Simulation summary

Q: What does PBEsol give for the (001) orthorhombic Al8FeRh2 surface [Immm, #71] (5.3-Å-thick slab) (remark: not the ground state; doubtful)?
A: The electron spin polarization in an energy window around E_F is 14.64 %.

Task: estimate the PBEsol result for tetragonal GeNdSc [I4/mmm, #139].
Answer: electron spin polarization in an energy window around E_F 82.67 % and largest on-site spin moment 3.436 μB

Task: estimate the HSE06 result for a nitrogen dopant on a boron site (N_B) in tetragonal BLaMn2Si2 [P4/mmm, #123] (1 in every 4 substituted) (remark: doubtful: the cells may be in different spin or electronic states, so their differences needn't come from the stated change).
Answer: electron spin polarization in an energy window around E_F 8.93 %, total spin magnetic moment of the cell 24.3 μB and largest on-site spin moment 3.357 μB

Task: estimate the PBEsol result for a (100) film of IrO3Sr2 (thickness: approx. 7 Å, indexing: ordered cell, substitution: Cu for outermost Ir) (remark: doubtful).
Answer: electron spin polarization in an energy window around E_F 33.46 % and largest on-site spin moment 0.244 μB

Q: What does r2SCAN give for a lead dopant on a manganese site (Pb_Mn) in Cu3Au-type MnPt3 (1 in every 8 substituted)?
A: The electron spin polarization in an energy window around E_F is 13.25 %, the total spin magnetic moment of the cell is 32.12 μB and the largest on-site spin moment is 4.192 μB.

Task: estimate the r²SCAN+rVV10 result for Co substituting for Ru in RuI3 [P63/mcm] (1 in 6) (remark: doubtful).
Answer: electron spin polarization in an energy window around E_F -16.91 %, total spin magnetic moment of the cell 0.989 μB and largest on-site spin moment 0.728 μB

Task: estimate the r2SCAN result for hexagonal silver nickelate [P63/mmc, #194].
Answer: electron spin polarization in an energy window around E_F 99.57 %

Task: estimate the PBEsol result for tetragonal F5NiRb2 [P4/mmm, #123] (remark: doubtful: the k-mesh, or the interpolation on it, may be too coarse).
Answer: electron spin polarization in an energy window around E_F 8.02 % and largest on-site spin moment 0.073 μB

Q: What does r2SCAN give for the (111) cubic Ge3Pu surface [Pm-3m, #221] (4.8-Å-thick slab) (remark: not the ground state)?
A: The electron spin polarization in an energy window around E_F is 49.11 % and the largest on-site spin moment is 5.252 μB.

Task: estimate the PBEsol result for the (010) orthorhombic Co5GaMn6 surface [Cmmm, #65] (6.0-Å-thick slab) (remark: doubtful).
Answer: electron spin polarization in an energy window around E_F 6.28 %

Task: estimate the PBEsol result for a gallium dopant on an indium site (Ga_In) (6-fold site) in rhombohedral CaIn4MnSe8 [R3m, #160] (1 in every 8 substituted).
Answer: electron spin polarization in an energy window around E_F 33.21 %

Q: What does r2SCAN give for an iron dopant on a cobalt site (Fe_Co) in rhombohedral AuCoSn6 [R-3, #148] (1 in every 4 substituted)?
A: The electron spin polarization in an energy window around E_F is -9.43 %, the total spin magnetic moment of the cell is 2.605 μB and the largest on-site spin moment is 2.682 μB.

Task: estimate the TM result for trigonal CoCu9Sb2 [P-3m1, #164].
Answer: electron spin polarization in an energy window around E_F -46.70 % and largest on-site spin moment 1.487 μB

Q: What does r2SCAN give for the (100) monoclinic Ag2Au6Mn surface [C2/m, #12] (8.6-Å-thick slab) (remark: doubtful)?
A: The electron spin polarization in an energy window around E_F is 0.24 %.

Task: estimate the HSE06 result for a tin dopant on an aluminum site (Sn_Al) (site 1 of 4) in trigonal Al4Cu5Ni [P3m1, #156] (dopant: Sn, 25%).
Answer: electron spin polarization in an energy window around E_F -10.81 %

Q: What does PBEsol give for the (001) monoclinic Co5Ir2 surface [C2/m, #12] (16.8-Å-thick slab)?
A: The electron spin polarization in an energy window around E_F is -9.08 % and the largest on-site spin moment is 1.694 μB.

Task: estimate the r2SCAN result for the (101) tetragonal Co2RhSc3 surface [P4/mmm, #123] (11.8-Å-thick slab).
Answer: electron spin polarization in an energy window around E_F 18.18 % and largest on-site spin moment 1.736 μB

Q: What does LDA give for the (110) Heusler Fe2GaTi surface (4.1-Å-thick slab) (remark: doubtful)?
A: The electron spin polarization in an energy window around E_F is -54.88 %.

Q: What does r2SCAN give for cubic CeCu2In [Fm-3m, #225] (remark: doubtful)?
A: The electron spin polarization in an energy window around E_F is 47.83 % and the largest on-site spin moment is 0.748 μB.
In experiments on it, the ordered moment is 0.1 μB (for Ce).

Q: What does LDA give for the (110) tetragonal FeZn2 surface [I4/mmm, #139] (3.6-Å-thick slab) (remark: doubtful)?
A: The electron spin polarization in an energy window around E_F is -3.34 %.

Q: What does r²SCAN+rVV10 give for the (110) tetragonal AgCoCu4 surface [P4mm, #99] (3.7-Å-thick slab) (remark: doubtful)?
A: The electron spin polarization in an energy window around E_F is -36.64 %.

Q: What does r2SCAN give for a chromium dopant on a vanadium site (Cr_V) in trigonal C3TaVW [P3m1, #156] (1 in every 4 substituted)?
A: The electron spin polarization in an energy window around E_F is 22.07 % and the largest on-site spin moment is 2.260 μB.

Task: estimate the optB88-vdW result for an aluminum dopant on a germanium site (Al_Ge) (next to 6 Fe and 3 Ta) in hexagonal FeGeTa [P-62m, #189] (dopant: Al, 16.7%).
Answer: electron spin polarization in an energy window around E_F 8.73 % and largest on-site spin moment 1.384 μB

Q: What does HSE06 give for Co2RhPd12 [C2/m]?
A: The electron spin polarization in an energy window around E_F is -55.89 % and the largest on-site spin moment is 2.456 μB.

Task: estimate the rVV10 result for V substituting for Ta in Hf2TaS4Te2 [P3m1] (1 in 4).
Answer: electron spin polarization in an energy window around E_F 8.81 %

Q: What does PBEsol give for a (10-10) film of Sb2SnTi6 (thickness: approx. 12 Å, indexing: ordered cell, substitution: Zr for outermost Ti)?
A: The electron spin polarization in an energy window around E_F is -12.47 % and the largest on-site spin moment is 0.564 μB.

Q: What does r2SCAN give for neutral antisite strontium on the sodium sublattice (Sr_Na) in orthorhombic NaO6Ru2Sr [Pmc21, #26] (40 atoms/cell) (remark: doubtful)?
A: The electron spin polarization in an energy window around E_F is -59.42 %.

Q: What does r2SCAN give for a neutral ytterbium vacancy (V_Yb) in cubic Laves phase Fe2Yb (24 atoms/cell)?
A: The electron spin polarization in an energy window around E_F is -81.68 %, the total spin magnetic moment of the cell is 40.04 μB and the largest on-site spin moment is 2.716 μB.

Task: estimate the PBEsol result for CrAg8 [I4/mmm] (remark: doubtful).
Answer: electron spin polarization in an energy window around E_F -3.60 %

Task: estimate the HSE06 result for Mg2Y4MnCrB2 [I4/mmm].
Answer: electron spin polarization in an energy window around E_F -36.25 %, isotropic shear modulus μ (Hill approximation) 49.78 GPa, E_VRH 118.3 GPa, highest phonon frequency at q = 0 for the cell used in the calculation 591.0 1/cm, largest on-site spin moment 3.707 μB and Poisson's ratio ν_H in the Hill approximation 0.188

Task: estimate the GAM result for NiAl2O4 [Fd-3m].
Answer: electron spin polarization in an energy window around E_F -100 % and largest on-site spin moment 1.540 μB

Q: What does BLYP give for a neutral iron vacancy (V_Fe) in rhombohedral AlFeMnRu [R3m, #160] (32 atoms/cell)?
A: The electron spin polarization in an energy window around E_F is -4.17 %, the total spin magnetic moment of the cell is 0.509 μB and the largest on-site spin moment is 2.375 μB.